{"formula": "monoclinic Bi2Sb2PO4Cl", "sg": "Cm, #8", "xc": "GGA-PBE", "remark": "doubtful: the cell and its end members may not have kept one structure", "ΔE_mix vs. C2/m Bi4PO4Cl and C2/m Sb4PO4Cl [meV per atom]": -27.25}
{"formula": "monoclinic BiSb3PO4Cl", "sg": "Cm, #8", "xc": "MACE-MPA-0 (machine-learned potential)", "remark": "doubtful: the cell and its end members may not have kept one structure", "ΔE_mix vs. C2/m Bi4PO4Cl and C2/m Sb4PO4Cl [meV per atom]": -18.06}